With WC, we obtain for the titanium aluminum silicide Ti6AlSi (P-6m2, No. 187) a density of states within about 0.2 eV of the Fermi energy of 0.785 states/eV per atom.
Calculations on the rhodium zinc germanide Rh2ZnGe (P4/mmm, No. 123) with MS-PBEl yield a density of states within about 0.2 eV of the Fermi energy of 0.366 states/eV per atom and a Fermi velocity averaged over the Fermi surface of 4.375 10⁵ m/s.
With OFR2, we obtain for the Mg-Al-Sn compound Mg6AlSn (P4/mmm, No. 123) a density of states within about 0.2 eV of the Fermi energy of 0.415 states/eV per atom.
Calculations on In3BN2As2 (Cm) with PBEsol+D3(BJ) yield a density of states within about 0.2 eV of the Fermi energy of 0.118 states/eV per atom.
With TPSS, we obtain for the Ca-Li-Bi compound CaLiBi (I4/mmm, No. 139) (in the unit cell of CaMgBi) a density of states within about 0.2 eV of the Fermi energy of 0.336 states/eV per atom.
With SCAN, we obtain for AgCu3Al2 (P3m1) a density of states within about 0.2 eV of the Fermi energy of 0.304 states/eV per atom.
With r2SCAN-L, we obtain for the Ni-Ga-Sn compound Ni2Ga2Sn (P-3m1, No. 164) (biaxially strained by -4.5% in the (0001) plane) a density of states within about 0.2 eV of the Fermi energy of 0.295 states/eV per atom, an E_strained − E_unstrained of 40.77 meV/atom and a mean in-plane stress σ_∥ (positive = tensile) of -8.800 GPa.
Calculations on the Co-Al compound Co5Al3 (Im-3m, No. 229) with r2SCAN yield a density of states within about 0.2 eV of the Fermi energy of 0.242 states/eV per atom, a DOS spin polarization near E_F of 66.65 % and a maximum atom-resolved spin moment of 2.196 μ_B.
With LDA, we obtain for Tl2Ga2AlSb5 (R3m) a density of states within about 0.2 eV of the Fermi energy of 0.082 states/eV per atom.
With HSE06, we obtain for Sn3Ge2 (Imm2) a density of states within about 0.2 eV of the Fermi energy of 0.033 states/eV per atom.
Calculations on Hf2NbC3 (P-3m1) with r2SCAN yield a density of states within about 0.2 eV of the Fermi energy of 0.247 states/eV per atom, an intraband plasma frequency ω_p (isotropic average) of 4.800 eV, a basal-plane Drude plasma energy ħω_p of 4.858 eV, an intraband plasma energy for polarisation parallel to the c axis of 4.682 eV, a direction-averaged resistivity scaling figure of merit (ρ_0λ) of 14.28 10⁻¹⁶ Ω m² and an in-plane ρ_0 × λ (⊥ c) of 13.98 10⁻¹⁶ Ω m².
With AM05, we obtain for the zinc nickel gold nitride ZnNi2AuN (P4/mmm, No. 123) a density of states within about 0.2 eV of the Fermi energy of 0.606 states/eV per atom.